Relaxed structures from a DFT study of a free-standing 0.49 nm diameter [001] nanowire of Cu3Al (Pmmn); with the a axis shorter than b, 7 atoms per repeat

They can include metastable forms, forms that only their symmetry keeps from distorting, and reference structures, such as a clean host or a free molecule. Many lattices were held, and may come from another functional.

A wire (2 Al and 5 Cu atoms), relaxed in PBEsol:
7
Lattice="4.4724 0 0 0 15.7 0 0 -7.85 13.5966" pbc="T F F"
Al 3.077 3.058 5.172
Cu 1.519 4.93 5.353
Cu 0.693 2.938 6.384
Cu 3.731 5.124 6.455
Cu 2.976 3.157 7.71
Al 1.409 5.167 7.777
Cu 0.747 3.102 8.737

A wire (2 Al and 5 Cu atoms, spin-polarized), relaxed in r2SCAN:
7
Lattice="4.4724 0 0 0 15.7 0 0 -7.85 13.5966" pbc="T F F"
Al 3.027 3.003 5.151
Cu 1.655 4.949 5.541
Cu 0.679 2.804 6.176
Cu 3.934 4.966 6.73
Cu 2.705 3.007 7.595
Al 1.728 5.308 7.899
Cu 0.424 3.438 8.497
